AlN in the wurtzite structure with 25% Mg and 25% Zr cation substitution in the form of all-dopant cation columns along the c direction, Al24Mg12Zr12N48 supercell, cell shape and volume relaxed to zero stress | HSE06 hybrid DFT (remark: the same calculation in r2SCAN+rVV10 missed its lab check) | high-frequency dielectric constant perpendicular to the c axis: 4.90 | high-frequency dielectric constant parallel to the c axis: 5.16
the aqueous cleavage of the Si-N bond of SiF3-NH2 (a cluster model of silicon nitride) by water (helped by H3PO4), 3 further explicit waters, etchant at 1 mol/L, associative path | PBE0-D3(BJ)/SMD//B3LYP-D4 (remark: this method missed its lab check; in ωB97M-V/SMD it lies below a neighboring minimum, so is no barrier from that side) | ΔG‡ of TS2 (2 H transfers) measured from the separated reactants at 25 °C: 14.6 kJ mol⁻¹
wurtzite AlN (P63mc), Li on Al's site next to interstitial H, in its lowest form at each charge | HSE06 hybrid DFT (remark: the spin is unsure; not checked against measurements) | lowest principal value of the force dipole tensor at defect charge q = +1, Fermi level at the top of the valence band (positive when it dilates the crystal): 4.8 eV | intermediate principal value of the force dipole tensor (elastic dipole, positive for dilation of the crystal) in the +1 charge state, E_F at the valence band top: 5.4 eV | largest eigenvalue of the defect force-dipole tensor at charge +1, with the Fermi level at the valence band edge (positive when the defect expands the lattice): 15.1 eV
otherwise adsorbate-free GaN(10-10) surface, reaction C2H5* → H* + C2H4(g) (β-hydride elimination; the group's β H atom goes to a surface Ga atom that is two bonds from its site) at two bonded surface atoms (Ga-C2H5 and N-H), surface supercell of 1.32 nm² | RPBE//r2SCAN+rVV10 (remark: not checked against measurements) | E_a: 1.54 eV | reverse activation barrier measured from the adsorbed final state: 0.12 eV | E_a,overall incl. desorption (largest energy increase from any state to a later one): 1.60 eV
isolated slab with 6 metal-atom layers built from bulk P21/c ZrO2 in the (100) orientation, 1x2 slab supercell without adsorbates | one-shot HSE06 on r2SCAN+rVV10 orbitals and geometries (remark: not checked against measurements; the k-mesh can miss a band edge) | mean ionization potential (IP) of the top and bottom surfaces: 8.26 eV | depth of the conduction band minimum below the vacuum level, averaged over both faces: 3.16 eV | theoretical band gap (counting any surface states): 5.10 eV
Ag (Fm-3m, No. 225), freestanding 4.98-nm-thick (111)-oriented thin film, 21-layer slab | PBEsol on rescaled r2SCAN geometries (remark: this method missed its lab check on elements' work functions) | work function: 4.65 eV
Pca2₁ Hf0.5Zr0.5O2 with Lu on 3.12% and Ta on 3.12% of the cation sites, stress-free, one SQS (Hf15Zr15LuTaO64), homogeneous switching, polar layers become spacers and spacers become polar | r2SCAN+rVV10 | mean displacement of the anion sublattice relative to the cation sublattice: 0.572 Å | effective charge of an anion over its travel: -1.96 e
third transition state in the aqueous cleavage of the Si-H bond of Si(SiH3)(NH2)(OH)-H (a cluster model of silicon with nitrogen) by HF2⁻, 3 further explicit waters, etchant at 1 mol/L, associative path; at this point: Si-H breaks and H transfer | ωB97M-V/SMD//B3LYP-D4 | Wiberg bond order between the central Si and the leaving H: 0.34 | intrinsic atomic orbital (IAO) charge on the Si center: 1.46 e | IAO charge q(H) of the leaving atom: -0.28 e
bare monoclinic-phase HfO2 (001) substrate, surface O atom (bonded to 2 Hf, and to Mo of the adsorbate; 0.1 Å above the adsorbate-free surface's top heavy atom) beside intact adsorbed MoO2Cl2, coverage 0.95 × 10¹⁴ cm⁻² | HSE06 ΔSCF on r2SCAN+rVV10 geometries (remark: its lab check passed, but had no case like this; the surface is metastable, as it has a lower form; partly dissociated, with a bond stretched by over 18%; at best metastable, as a reacted form is lower; a bond of the surface opens) | O 1s core-electron binding energy (CEBE) from the adsorbate-free substrate's vacuum level on a scale anchored to one measured line: 535.91 eV | ΔE_B(O 1s) relative to the substrate line: -0.13 eV
Pt in place of one Rh atom 4.5 Å below the stepped Rh(211) surface | r2SCAN+rVV10 on rescaled rev-vdW-DF2 geometries (remark: the same calculation in rev-vdW-DF2 missed its lab check on pure metals; the slab may have a lower magnetic state) | Pt-for-Rh substitution energy vs. solid platinum and rhodium: -0.07 eV
*TiI2 + *H → *TiI + *HI over Si-terminated TiSi(210) (cell axes b < c < a) | rev-vdW-DF2 (remark: this method puts whole depositions too far uphill) | reaction energy with each species adsorbed separately: 2.14 eV
the gas-phase ion-pair formation e⁻ + LaCl2(NCO) → LaCl2⁺ + NCO⁻ + e⁻ | B2GP-PLYP-D3(BJ)//ωB97X-D3(BJ) (remark: not checked against measurements) | thermodynamic threshold energy at 0 K: 7.66 eV